transition-state theory on PBEsol gives a single Ta adatom at an A step (with a square microfacet) of Rh(111) (remark: the same calculation in r2SCAN+rVV10 missed its lab check on barriers; the adatom is metastable, as it's lower once it enters or rearranges the surface) a k<sub>edge</sub> per path for hopping along the step foot (T = 25 °C) of 3.5 s⁻¹, a k<sub>edge</sub> per path for hopping along the step foot (T = 100 °C) of 860 s⁻¹, a k<sub>edge</sub> per path for hopping along the step foot (T = 250 °C) of 450000 s⁻¹ and a k<sub>edge</sub> per path for hopping along the step foot (T = 400 °C) of 1.4e+07 s⁻¹.